DFT results

Formula & Space group & Theory & Near-Fermi-level density of states (DOS, window half-width ≈ 0.4 eV) [states/eV per atom] \\
\hline
monoclinic Zn$_{6}$S$_{5}$Se & C2/m & r²SCAN & 0.197 \\